{"formula": "Y2Fe5Ni5", "sg": "No. 38", "case": "+2% (001) biaxial strain", "xc": "MACE-MPA-0 (machine-learned potential)", "E_strained − E_unstrained [meV atom⁻¹]": 7.835, "mean in-plane normal stress in the tension-positive convention [GPa]": 4.239}